Crystal & Symmetry & Case & Functional & Remark & Result \\
\hline
intermediate in the aqueous cleavage of the Si-O bond of Si(OH)3-OH by OH⁻ with N(CH3)4⁺ & - & 3 further explicit waters, etchant at 1 mol/L, its parts already together, associative path; at this point: adduct & ωB97M-V/SMD//B3LYP-D4 & - & Si-O Wiberg bond order (bond to the leaving group) 0.55; intrinsic atomic orbital charge on the central Si 1.85 e; intrinsic atomic orbital charge on the leaving O -0.91 e \\
bilayer of BiTeBr (Te-Bi-Br from the bottom) in AbC AcB stacking & - & bottom-up stacking notation, uppercase anions & rev-vdW-DF2 & not checked against measurements; sensitive to the choice of valence shells & interlayer spacing between the facing atomic planes 3.098 Å \\
RuTi & #221 & Mg diffusion by exchange with a vacancy, Ti-site substitutional–vacancy pair, vacancy also on the Ti site & optB86b-vdW on r2SCAN geometries & the same calculation in r2SCAN missed its lab check; may not be converged with the cell's size; an upper bound & activation energy of diffusion at a fixed vacancy concentration 2.92 eV \\
amorphous In-Zn-O with In:Zn = 2:1 & - & In atom (bonded to 5 O; 2.61 Å from the defect) at interstitial H (charge +1; as a hydroxyl; nearest metals Zn at 2.4 Å, In at 2.6 Å, In at 2.8 Å, In at 2.8 Å and In at 3.4 Å) & r²SCAN & such values missed their lab check, which had only other elements; a learned potential made the glass; includes a lasting rearrangement of the glass & quadrupole coupling C_Q of ¹¹⁵In 261 MHz; field-gradient asymmetry η 0.29 \\
beta-Ga$_2$O$_3$ & - & F at the O position next to Li at the Ga position (FO–LiGa), charge +2, spin 3/2, on the Ga site with 4 O at a mean 1.84 Å and the O site with 4 Ga at a mean 2.01 Å, about Cs symmetry, nucleus: F with 1 Li at 1.79 Å and 1 Ga at 2.10 Å, part of the defect, 3.24 Å from the atom with the most spin & DD-PBE0 on HSE06 geometries & the ground state is unsure & isotropic ¹⁹F hyperfine coupling a -4.43 MHz; axial ¹⁹F hyperfine coupling b (A∥ = a + 2b) 1.95 MHz; net spin on the atom (in its Voronoi cell) -0.001 electrons \\
zircon-type HfSiO$_4$ & - & B at the Si position next to N at the O position (BSi–NO), charge +3, spin 1/2, about C1 symmetry, nucleus: N with 1 O at 1.17 Å, part of the defect and with the most spin & HSE06 & - & isotropic ¹⁴N hyperfine coupling a 21.1 MHz; axial ¹⁴N hyperfine coupling b (A∥ = a + 2b) 42.6 MHz; quadrupole coupling eQVzz/h of ¹⁴N 7.44 MHz; field-gradient asymmetry η 0.36; net spin on the atom (in its Voronoi cell) 0.712 electrons; net s spin on the atom (in its PAW sphere) 0.016 electrons \\
GeO$_2$ glass & - & one He atom, lowest-energy interstitial site of one cell, centre 3.26 Å from the nearest pristine host atom, shortest contact with the host He···O 3.26 Å & PBE0-D3(BJ) on r2SCAN+rVV10 geometries & not checked against measurements; a learned potential made the glass & solution energy (from the free gas, negative if bound) -0.06 eV \\
H-covered InN(0001)-2×2 with N adatoms & - & reaction B(C2H5)3(g) + H* → B(C2H5)2* + C2H6(g) (exchange with a surface group; the molecule's C atom bonds to the surface group's H atom, and the rest of the molecule stays on the surface) at a surface N adatom, 1.30 nm² cell & r2SCAN+rVV10 & not checked against measurements & activation barrier (from the adsorbed state) 1.87 eV; transition-state energy (relative to the separated reactants) 0.39 eV; reverse barrier (from the adsorbed products) 2.20 eV \\